Computed values

According to r2SCAN+rVV10 with PBEsol's Born charges and ε∞, perovskite CaTiO3 with 7 Sn for Ti in 8 formula units (one quasi-random cell, stress-free, space group P-1, pseudocubic axes a ≤ b ≤ c, single domain at 0 K and fixed strain) (remark: this method missed its lab check; r2SCAN+rVV10 overestimates undoped CaTiO3's permittivity) has an average static permittivity ⟨εs⟩ of 19.9, a static dielectric constant along a of 24.1, a static relative permittivity along the b axis of 17.7 and a c-axis static dielectric constant of 17.9.
At the LDA level, Ge/Ti co-substituted ZrO2 (monoclinic, P21/c) with cation fractions of 3.12% and 3.12%, respectively (stress-free, one quasi-random Zr30GeTiO64 cell) shows a mean static dielectric constant at fixed strain of 20.1, a lowest principal clamped static permittivity ε^S of 16.4, an intermediate principal value of the clamped static dielectric tensor of 20.7 and a greatest principal value of the static relative permittivity tensor at zero strain change of 23.1.
According to HSE06, baddeleyite-type (P21/c) Hf0.5Zr0.5O2 with Ge substituting 3.12% of the cations and uncompensated vacancies on 3.12% of the O sites (stress-free, one quasi-random Zr16Hf15GeO62 cell) (remark: not checked against measurements) has a mean static dielectric constant at fixed strain of 18.4, a mean optical dielectric constant of 4.52, a lowest principal clamped static permittivity ε^S of 15.4, an intermediate principal value of the clamped static dielectric tensor of 18.7 and a greatest principal value of the static relative permittivity tensor at zero strain change of 21.0.
At the HSE06 level, vacancy-compensated Tm-doped Pca2₁ HfO2, Tm on 12.5% of cation sites and vacancies on 3.12% of O sites (stress-free, one quasi-random Hf28Tm4O62 cell) shows a mean static dielectric constant at fixed strain of 21.6, a low-frequency dielectric constant along [100], the long axis, at constant strain of 18.6, a clamped static relative permittivity along b of 21.8 and a polar-axis (c) static dielectric constant, strain-clamped of 24.4.